crystal; system; functional; remark; result
bare Ru(0001); "reaction [C12H28NSi]* + HfCl4 → Cl* + [C12H28NSi]HfCl3* at a full inhibitor layer of (dimethylamino)dimethyl(octyl)silane (bound by SiMe2(nOct)(NMe2) → SiC12H28N* + ½ H2; 1.9 per nm²), 1.57 nm² cell"; rev-vdW-DF2//r2SCAN+rVV10; not checked against measurements; E(adsorbed products) − E(separated reactants) 0.30 eV
bare (100) face of TiN; "reaction RuCpEt(CO)2 → Ru(C5H5)(CO)2* + Et* (RuCpEt(CO)2 = dicarbonyl(cyclopentadienyl)(ethyl)ruthenium) at a full inhibitor layer of acetic acid (bound by AcOH → C2H3O2* + ½ H2; 5.6 per nm²), surface cell area 1.78 nm²"; optB88-vdW//r2SCAN+rVV10; "not checked against measurements; a product has no bond to the surface, and might desorb; other bonds change too"; E(adsorbed products) − E(separated reactants) 1.32 eV
clean (110) surface of tungsten; "reaction [C6H6N]* + MoF6 → F* + [C6H6N]MoF5* at a full inhibitor layer of aniline (bound by aniline → C6H6N* + ½ H2; 2.7 per nm²), surface cell area 1.48 nm²"; r2SCAN+rVV10; not checked against measurements; E(adsorbed products) − E(separated reactants) -2.11 eV
hydroxylated monoclinic ZrO2(-111), with 4.5 bridging OH per nm², carrying the product of Ru(acac)2(CO)2 → Ru(acac)(CO)2* + acac*; reaction Ru(acac)(CO)2* + H2 → RuH(CO)2* + Hacac, surface cell area 1.33 nm²; ωB97M-V//r2SCAN+rVV10; "not checked against measurements; the precursor's own reaction is doubtful"; "E(adsorbed products) − E(separated reactants) 1.18 eV; reaction energy from the separated reactants to the separated products 1.75 eV; E_des of the gaseous product 0.57 eV"